First-principles data

Formula & Space group & Case & Functional & Remark & Substitution energy [eV] \\
\hline
cinnabar (HgS) & P3$_{2}$21, No. 154 & selenium-on-sulfur substitution, 1 in 12 & PBE+D3(BJ) & - & 0.13 \\
TlCl & Cmcm, No. 63 & tellurium-on-chlorine substitution, 1 in 12 & DFT (PBEsol) & - & 2.69 \\
4H-Ag & P6$_{3}$/mmc, No. 194 & platinum substitutional (site 2 of 2), 1 in 36 & PET-OMAD-S (machine-learned potential) & - & 0.01 \\
Co$_{2}$NiSi$_{6}$ & P$\bar{3}$m1, No. 164 & arsenic-on-silicon substitution (next to 1 Co and 3 Ni), 1 in 24 & DFT (PBEsol) & - & 1.03 \\
NaZnSb & P4/nmm, No. 129 & copper-on-zinc substitution, 1 in 8 & r2SCAN meta-GGA & - & 0.31 \\
CsCl-type MnZn & - & gallium-on-zinc substitution, 1 in 16 & MACE-MPA-0 (machine-learned potential) & - & -0.39 \\
PdSe2 & Pa-3 & Cu substituting for Pd, 1 in 8 & DFT (PBEsol) & - & 0.50 \\
GeTiO$_{4}$ & P$\bar{4}$2$_{1}$m, No. 113 & scandium-on-titanium substitution, 1 in 4 & PET-OMat-S (machine-learned potential) & - & 1.17 \\
MoVS$_{3}$Se & P3m1, No. 156 & phosphorus-on-selenium substitution, 1 in 4 & PBE+D3(BJ) & - & 1.28 \\
Ga$_{2}$AlP$_{2}$As & P3m1, No. 156 & silicon-on-arsenic substitution, 1 in 4 & DFT (PBE) & - & 1.50 \\
NaZnH3 & Pm-3m & Cd substituting for Na, 1 in 8 & PET-OMat-S (machine-learned potential) & - & 2.62 \\
TaVO$_{5}$ & Pnma, No. 62 & molybdenum-on-tantalum substitution, 1 in 4 & SCAN & doubtful: it includes the strain energy of another functional's geometry & 3.81 \\
HfSeS & P$\bar{3}$m1, No. 164 & bromine-on-selenium substitution (site 1 of 2), 1 in 16 & MACE-MPA-0 (machine-learned potential) & doubtful: it includes the strain energy of another functional's geometry & -0.30 \\
Al$_{2}$GaInSb$_{4}$ & Amm2 & Sn replacing Ga, 1 of 4 replaced & PET-MAD-S 1.6 (machine-learned potential) & - & 0.51 \\
TiSiC$_{2}$ & Cm, No. 8 & arsenic-on-carbon substitution (site 3 of 10), 1 in 20 & PET-OMat-S (machine-learned potential) & - & 1.81 \\
hexagonal ZnSe & - & chlorine-on-selenium substitution, 1 in 18 & SevenNet-l3i5 (machine-learned potential) & - & -0.15 \\